1. AgAsGa2Se2 (space group I-4m2, No. 119), Si_Ga: HSE (+/0) thermodynamic transition level above the valence band edge 0.90 eV, (+/0) thermodynamic transition level below the conduction band edge 0.01 eV
2. Mo2O9SbY (space group C2/c, No. 15), N_O, 8f (0.19, 0.41, 0.92): r²SCAN with HSE06 band edges (0/−) thermodynamic transition level above the valence band edge 1.69 eV, (0/−) thermodynamic transition level below the conduction band edge 2.54 eV
3. ordered Ga0.5Al0.5N (space group P3m1, No. 156), Si_Ga: r²SCAN with HSE06 band edges (+/0) thermodynamic transition level above the valence band edge 4.17 eV, (+/0) thermodynamic transition level below the conduction band edge 0.04 eV
4. cubic scandium oxide, (N_O + Zr_Sc) complex: HSE (0/2−) thermodynamic transition level above the valence band edge 5.48 eV, (0/2−) thermodynamic transition level below the conduction band edge 0.22 eV
5. cubic gallium arsenide, (Zn_Ga + V_Ga) complex: r²SCAN (remark: Zn_Ga–v_Ga(0) can rearrange into a lower defect; the host may rearrange around Zn_Ga–v_Ga(0); the host may rearrange around Zn_Ga–v_Ga(-1); Zn_Ga–v_Ga can rearrange into a lower defect) (0/−) thermodynamic transition level above the valence band edge 0.12 eV
6. MoSeS (space group P-3m1), S on Mo's site: HSE (0/−) thermodynamic transition level above the valence band edge 0.72 eV, (0/−) thermodynamic transition level below the conduction band edge 0.58 eV
7. silver zinc indium sulfide (Ag2ZnIn2S5) (space group Cm, No. 8), V_S, at (0.71, 0, 0.47), Wyckoff 2a: HSE (2+/0) thermodynamic transition level above the valence band edge 0.20 eV, (2+/0) thermodynamic transition level below the conduction band edge 1.04 eV, (0/−) thermodynamic transition level above the valence band edge 1.17 eV, (0/−) thermodynamic transition level below the conduction band edge 0.07 eV
8. GaLaOS2 (space group Pbcm, No. 57), Mg_Ga: HSE (remark: further charges may be stable) (0/−) thermodynamic transition level above the valence band edge 0.44 eV, (0/−) thermodynamic transition level below the conduction band edge 2.60 eV